Au1 Hf4 Rh1 [P4/mmm], Ti-on-Hf substitution (Ti<sub>Hf</sub>) (13-fold site), 1 in 16; DFT (r2SCAN); density of states within about 0.4 eV of the Fermi energy: 0.544 states/eV per atom
Au1 Fe2 Hf5 [I4/mcm], neutral Fe on the Au site (Fe<sub>Au</sub>), 32-atom cell; DFT (r2SCAN); density of states within about 0.4 eV of the Fermi energy: 0.877 states/eV per atom
C2 Hf1 Mo1 N1 Ti1 [Imm2]; hybrid DFT (HSE06); density of states within about 0.4 eV of the Fermi energy: 0.268 states/eV per atom; E<sub>mix</sub> (ref. Hf<sub>2</sub>MoC<sub>2</sub>N and Ti<sub>2</sub>MoC<sub>2</sub>N, both Imm2): 6.050 meV/atom
La2 Pt1 Se1 [R-3m], S-on-Se substitution (S<sub>Se</sub>), 1 in 7; OFR2; density of states within about 0.4 eV of the Fermi energy: 0.749 states/eV per atom
Ge3 Ti5 [P6<sub>3</sub>/mcm], Au-on-Ti substitution (Au<sub>Ti</sub>) (15-fold site), 1 in 20; DFT-PBEsol; density of states within about 0.4 eV of the Fermi energy: 0.730 states/eV per atom
Mg1 Pt2 Sr1 Zn1 [I-4m2], neutral Zn on the Mg site (Zn<sub>Mg</sub>), 25-atom cell; r2SCAN+SOC; density of states within about 0.4 eV of the Fermi energy: 0.344 states/eV per atom
Ag6 In1 Sb1 [P4/mmm]; hybrid DFT (HSE06); density of states within about 0.4 eV of the Fermi energy: 0.233 states/eV per atom
O9 Ti5 [P-1], Co-on-Ti substitution (Co<sub>Ti</sub>) (site 5 of 6), 1 in 10; WC; density of states within about 0.4 eV of the Fermi energy: 0.397 states/eV per atom; spin polarisation of the electronic states near the Fermi level: -18.96 %; net μ<sub>spin</sub> per cell: 2.737 μB; max. atomic spin moment m<sub>s</sub>: 2.146 μB
La2Rh3AuGa4 [P-4m2]; HSE12s; density of states within about 0.4 eV of the Fermi energy: 0.620 states/eV per atom
Mo15 Nb1 [Pm-3m]; optB88-vdW; density of states within about 0.4 eV of the Fermi energy: 0.633 states/eV per atom
Ca1 Zn11 [I4<sub>1</sub>/amd], neutral Zn-site vacancy (V<sub>Zn</sub>) (site 1 of 3), 24-atom cell; OFR2; density of states within about 0.4 eV of the Fermi energy: 0.230 states/eV per atom
Ca1 Si8 Y3 [P-4m2]; DFT-PBEsol; density of states within about 0.4 eV of the Fermi energy: 0.401 states/eV per atom
Fe15 Mn1 [Pm-3m]; MS-B86bl (remark: doubtful); density of states within about 0.4 eV of the Fermi energy: 0.883 states/eV per atom; spin polarisation of the electronic states near the Fermi level: 9.28 %; max. atomic spin moment m<sub>s</sub>: 2.436 μB
PdAu2Sn4 [C2/m]; DFT-PBEsol; density of states within about 0.4 eV of the Fermi energy: 0.404 states/eV per atom
Ta3W2N5 [P-6m2], neutral N vacancy (site 1 of 3), 40-atom cell; DFT (r2SCAN); density of states within about 0.4 eV of the Fermi energy: 0.282 states/eV per atom
Mg4 Rh5 Sc1 [P4/mmm], Al-on-Mg substitution (Al<sub>Mg</sub>) (next to 5 Mg, 8 Rh and 1 Sc), 1 in 16; DFT-PBEsol; density of states within about 0.4 eV of the Fermi energy: 0.551 states/eV per atom